Computed values

short-circuited Ni/o-Hf0.5Zr0.5O2/Ni heterostructure (polar Pca2_1 phase, all layers (001)-oriented), cation-ordered monodomain film of 10 cation layers, fcc Ni electrodes strained to the film lattice, sharp interfaces, P relative to cubic fluorite, layer index increasing along P by r²SCAN+rVV10 (remark: not checked against measurements) → out-of-plane polar offset Δz(cation–anion) at cation plane 2 0.30 Å, out-of-plane polar offset Δz(cation–anion) at cation plane 3 0.31 Å, out-of-plane polar offset Δz(cation–anion) at cation plane 4 0.31 Å, out-of-plane polar offset Δz(cation–anion) at cation plane 5 0.31 Å, out-of-plane polar offset Δz(cation–anion) at cation plane 6 0.31 Å, out-of-plane polar offset Δz(cation–anion) at cation plane 7 0.31 Å